PtTiSi$_2$ (space group Pmn2$_1$) by PET-OMat-S (machine-learned potential) => average volume per atom 14.5 A^3/atom